Q: What does SCAN give for GaAl3O6 (R32) (R32 order with 38% unlike pairs) (remark: doubtful: it includes the strain energy of another functional's geometry)?
A: The energy relative to the ordered R3 structure is 1.310 meV per atom.